{"formula": "MoReTe₄", "case": "two-dimensional (2D) nanosheet", "xc": "DFT (PBEsol)", "work function [eV]": 4.44}
{"formula": "orthorhombic MnO₄W", "sg": "Cmmm, No. 65", "case": "without spin polarization", "xc": "DFT (PBEsol)", "density of states within about 0.4 eV of the Fermi level [states/eV per atom]": 0.784, "energy relative to the ferromagnetic start [meV per Mn atom]": 596.8}
{"formula": "B2 AlNi", "sg": "Pm-3m, No. 221", "case": "under biaxial strain of +0.75% in the (111) plane", "xc": "DFT (PBE)", "lattice constant a [Å]": 2.903, "density [g/cm³]": 5.816, "mean distance to the nearest neighbour [Å]": 2.496, "shortest distance from Ni to its first shell of neighbours [Å]": 2.496, "longest distance from Ni to its first shell of neighbours [Å]": 2.520, "strain normal to the (111) plane [%]": -0.355, "experiment": "unstrained AlNi (B2, Pm-3m): a = 2.887 Å; unstrained AlNi (Pm-3m): density 5.86 g/cm³"}
{"formula": "orthorhombic CdS₂Se₂Zn₃", "sg": "Cmm2, No. 35", "case": "under biaxial strain of +2.4% in the (100) plane", "xc": "Stillinger-Weber (force field)", "energy relative to the unstrained cell [meV/atom]": 10.04, "mean in-plane stress, positive in tension [GPa]": 2.934}